PBE0-D3(BJ) predicts that the gas-phase reaction Si(NHiPr)(NMe2)3 → Si(NH2)(NMe2)3 + propene has an imaginary frequency of the transition state (absolute value) of 549 cm^-1, an internuclear distance of the partially broken C-H bond in the activated complex of 1.816 Å, an internuclear distance of the partially broken N-C bond in the activated complex of 1.578 Å and an interatomic distance between nitrogen and hydrogen in the transition state, for the bond that forms of 1.099 Å.